Computed values

[HSE06] MgO in Fm-3m, Ni on Mg's site, net spin 1 μB at charge +1 and 2 μB at charge 0: (0/1+) charge transition level above the VBM = 1.01 eV, (0/1+) charge transition level below the CBM = 5.53 eV
[LAK on r²SCAN geometries] amorphous indium zinc oxide with an atomic In:Zn ratio of 5:1, In atom (bonded to 5 O; to 6 O without the defect; 2.50 Å from the defect) at an O vacancy holding two H (charge +2; as one H on metal and a hydroxyl; the missing O was bonded to 2 In and 1 Zn; nearest metals Zn at 1.9 Å, In at 2.3 Å, In at 2.5 Å, Zn at 2.7 Å and In at 3.4 Å) (remark: such values missed their lab check, which had only other elements; a learned potential made the glass): ¹¹⁵In nuclear quadrupole coupling constant (C_Q) = -236 MHz
[r2SCAN] HfZrO4 in Pc, monoclinic, Sc on the Hf site next to a H interstitial, M_tot = 1 μ_B at q = +1, M_tot = 0 μ_B at q = 0, metastable state at q = +1 (remark: one charge would lose its carrier to a band; the host also self-traps holes; from an extrapolated curve; such barriers missed their lab check, and real ones can be far lower): classical h⁺ capture barrier (CCD curve crossing, q_initial = 0) = 0.27 eV, Marcus barrier height for hole trapping at the defect with charge 0 = 0.29 eV
[HSE06 on r²SCAN geometries] amorphous indium gallium oxide with an atomic In:Ga ratio of 3:1, In atom (neighbours O at 2.15, 2.18, 2.20, 2.21, 2.38 and 2.40 Å; nearest metal Ga at 3.11 Å; 4.97 Å from the defect) at an O vacancy with one H 2.6 Å away (charge 0; as H on metal; the missing O was bonded to 2 In and 1 Ga; the metals nearest to the vacant site are Ga at 1.9 Å, In at 2.3 Å, In at 2.3 Å, Ga at 3.0 Å and In at 3.4 Å) (remark: a learned potential made the glass; this form is never the stable one in HSE06): s-orbital spin population in the atom's PAW sphere = 0.001 electrons, p-projected spin density integrated over the atomic PAW sphere = 0.000 electrons, d-projected spin population within the atomic PAW sphere = 0.000 electrons
[r²SCAN+rVV10//rev-vdW-DF2] H2O on Ir(211) with 1.8 preadsorbed CH2CHCH2 per nm², slab area 1.09 × 10⁻¹⁴ cm² per cell (remark: the same calculation in rev-vdW-DF2 missed its lab check on clean surfaces): adsorption energy ΔE_ads (exothermic negative) = -0.74 eV, coverage-induced change in adsorption energy from the clean surface (positive if weaker) = 0.16 eV
[HSE06] tetragonal HfSiO4 in I4_1/amd, tetragonal, Al on the Si site next to Ti on the Hf site, charge +1, spin 1, about C1 symmetry, nucleus: O with 1 Al at 1.80 Å and 2 Hf at 2.20 to 2.36 Å, with the most spin: ¹⁷O principal hyperfine coupling constant (smallest in magnitude) = 38.4 MHz, oxygen-17 hyperfine interaction tensor eigenvalue with the middle absolute value = 39.3 MHz, ¹⁷O HFC principal value A_ii (greatest in magnitude) = -149 MHz, core-polarization contribution to the ¹⁷O isotropic hyperfine coupling constant = 52.7 MHz
[HSE06 ΔSCF on r²SCAN geometries] amorphous In-Ga oxide (In:Ga = 1:1), Ga atom (neighbours O at 1.82, 1.83 and 1.86 Å; H at 1.60 Å; nearest metal Ga at 3.13 Å; 1.6 Å from the defect) at an O vacancy with one H 2.1 Å away (charge -1; as H on metal; the missing O was bonded to 3 Ga; the metals nearest to the vacant site are Ga at 1.7 Å, In at 1.7 Å, Ga at 2.7 Å, Ga at 3.3 Å and Ga at 3.4 Å) (remark: not checked against measurements; a learned potential made the glass; metals trap two of the electrons, and in HSE06 such forms are almost never as stable as charge +1; includes a lasting rearrangement of the glass; without the cell's charged background, about 0.2 eV higher per unit of positive charge): Ga 2p chemical shift in binding energy, referenced to the average of all Ga sites in the defect-free film = -0.32 eV
[r²SCAN on r²SCAN+rVV10 geometries] Ge(100)-(2×1):H with H–Ge–Ge–H dimers, C atom (in C5H5Mg; bonded to H, 2 C and Mg; one of 5 alike) of the adsorbed product of the step Ge-H* + MgCp2 → Ge-Mg(C5H5)* + CpH, coverage = 0.78/nm2 (remark: the product may have lower forms): net Bader charge of the carbon atom in the ground state = -0.23 e, C Bader charge (core-hole state, incl. hole charge) = -1.28 e, ΔN_Bader of the adsorbate (core-hole state minus ground state, overestimates charge transfer) = 0.19